Computed values

formula & case & theory & remark & proportion of sites with equilibrium charge state +1 [%] \\
\hline
interstitial hydrogen in amorphous indium magnesium zinc oxide (In:Mg:Zn = 3:1:2) & 12 electron-trapping sites sampled, Fermi level at the CBM & HSE & a learned potential made the glass; not checked against measurements & 100 \\